In4SnO8 in C2/m | DD-RSH-CAM with spin-orbit coupling | theoretical energy band gap 4.06 eV